First-principles data

1. orthorhombic Os₃O₆Br₅Cl (Fmm2), uniaxial strain ∥ [100]: +2%: LDA theoretical band gap 0.00 eV
2. Ti2MoTe6 (P-6m2): r²SCAN+rVV10 theoretical band gap 0.00 eV
3. CdHg3Mg4S2Se6 (Cm), -1% uniaxial strain along [010]: N12-SX theoretical band gap 1.17 eV
4. tetragonal Sn₂Cu₂Y (P4/nmm), (001) biaxial strain, ε = -2%: r²SCAN+D3(BJ)-ATM theoretical band gap 0.00 eV
5. Si6CSn4Ge (P1): r²SCAN (remark: doubtful: the gap is so narrow that the bands may be crossed or inverted) theoretical band gap 0.05 eV
6. cubic OsBe₄Ge (F4̄3m): LDA theoretical band gap 0.00 eV
7. ZrTa3C3Si (R3m): HSE06 theoretical band gap 0.00 eV
8. tetragonal NiSc₅Mg₄ (P4/mmm), uniaxial strain ∥ [001]: +1%: LDA theoretical band gap 0.00 eV